DFT results

a 3-atom Mn cluster on α-cristobalite SiO2(101) with 2.4 OSiMe3 and 2.4 OH per nm², lowest form found, unreacted with the surface | r2SCAN+rVV10 (remark: this method missed its lab check; may include a change of the surface itself; an atom lies within the surface; rests on an intact structure that is metastable against reacting with the surface; its magnetic state differs between methods) | E_bind per atom, free-atom reference (positive = stable): 0.96 eV